Computed values

We ran rev-vdW-DF2 on the band of the O-H stretch of hydrogen-bonded OH bonded to Hf and Si (one mode per cell) at the reacting site after the step O-HfCl3* + H2O2 → O-HfCl2(OOH)* + HCl (earlier: HfCl4 binds at O-H and loses Cl as HCl) on α-cristobalite SiO2(101) surface with 4.9 single silanol groups per nm² (supercell cross-section 1.6 nm²) (remark: the product may have lower forms) and found that its mean internuclear distance r of the bonds taking part in the stretch is 0.994 Å.